When the band of the bend of OH bonded to two Al (the 2nd highest in wavenumber of 4 such; 2 modes per cell) at the reacting site before the step O-H* + O-MoF5* → (O)2MoF4* + HF (earlier: MoF6 binds at O-H and loses F as HF) on hydroxylated alpha-Al2O3 (0001) carrying 15.3 × 10¹⁴ bridging OH/cm² (lateral cell size 1.4 nm²) is calculated with rev-vdW-DF2 (remark: such values missed their lab check in r2SCAN+rVV10), the harmonic wavenumber (intensity-weighted mean) is 844 cm-1. We ran rev-vdW-DF2//r²SCAN+rVV10 on the reaction AsH3(g) + Cl* → AsH2* + HCl(g) (exchange with a surface group; the two bonds swap partners) at a surface Si atom on chlorine-terminated Si(001)-2×1 surface (periodic cell with a 2.36 nm² cross section) (remark: not checked against measurements) and found that its adsorption energy before reaction (negative if bound) is -0.13 eV, its reaction energy (from the separated reactants to the separated products) is 0.30 eV and its reaction energy (from the separated reactants to the adsorbed products, before desorption) is 0.47 eV.